DFT results

hexagonal HfSe2 (hafnium(IV) selenide) (space group No. 194), at 2 GPa; PET-OMAD-S (machine-learned potential) (remark: doubtful: it includes the strain energy of another functional's geometry); H − H(1T) 141.1 meV atom⁻¹
rhombohedral Nb2Ni3Ag (space group No. 166); MS2; electronic DOS in a window of about ±0.2 eV centered on the Fermi energy 0.885 states/eV per atom; spin polarization near the Fermi level 27.06 %; largest atomic spin magnetic moment 0.603 μ_B
WS2 (tungsten disulphide), atomically thin sheet, uniaxial ε = +1.5% along the shortest lattice translation; WC; IP 5.8 eV
4H-carborundum; DFT-PBE; calculated band-gap energy 2.2 eV; vs expt.: band gap = 3.23 eV (4H, indirect)
monoclinic TiV2NbO8 (space group No. 12); BLYP; electronic DOS in a window of about ±0.4 eV centered on the Fermi energy 0.471 states/eV per atom; spin polarization near the Fermi level 92.28 %; largest atomic spin magnetic moment 1.337 μ_B
Ga4AsP3 (space group Amm2); HSEsol; calculated band-gap energy 1.9 eV; vs expt.: GaP0.75As0.25 (alloy, F-43m): band gap = 2.12 eV (300 K, indirect, single-crystal epitaxial film, optical measurement)
orthorhombic InGaP2 (space group No. 38); MS2 (remark: doubtful: it includes the strain energy of another functional's geometry); relative energy vs. Pmn21 ordering 9.009 meV atom⁻¹
hcp aluminium, +3% shear deformation between [1-100] and [11-20]; DFT-PBE (remark: without LO-TO splitting); highest Γ-point phonon frequency 310 cm^-1
cubic strontium difluoride (space group No. 225), +1.5% isotropic strain within the (001) plane; SCAN; calculated band-gap energy 7.1 eV
RuCuAl2 (space group Amm2), -2% biaxial strain in the (001) plane; PET-OMat-S (machine-learned potential); strain energy per atom 7.177 meV atom⁻¹; average in-plane normal stress (+ tensile, − compressive) -4.256 GPa
CaHgOS (space group P63mc), -0.8% biaxial strain in the (0001) plane; DFT-PBEsol; lowest zone-centre optic mode frequency (negative when imaginary) 18.72 cm^-1
tetragonal LuPb2AsSe6 (space group No. 123); DFT-PBE; enthalpy of formation -0.3 eV per atom
orthorhombic Gd2TiN3 (space group No. 71), -2% isotropic strain within the (100) plane; SevenNet-0 (machine-learned potential); strain energy per atom 11.00 meV atom⁻¹; average in-plane normal stress (+ tensile, − compressive) -6.734 GPa
SbGaN2 (space group P3m1); DFT-PBEsol; lowest zone-centre optic mode frequency (negative when imaginary) 70.79 cm^-1
orthorhombic Sb2Se3 (antimony(III) selenide) (space group No. 62), -4.5% strain applied along the [001] axis; HSE06@PBE; calculated smallest direct gap 1.067 eV; vs expt.: unstrained Sb2Se3 (Pnma): smallest direct gap = 1.22 eV
tetragonal Fe4CoPt3 (space group No. 139), +2.4% isotropic strain within the (001) plane; EAM (force field); volume per atom 12 Å³/atom